Simulation summary

MnRbSe2O6 in P6_3mc, No. 186 / PBE+U / volume 17 Å³/atom
Mo3CrO12 in Pm, No. 6 / rVV10 / volume 13 Å³/atom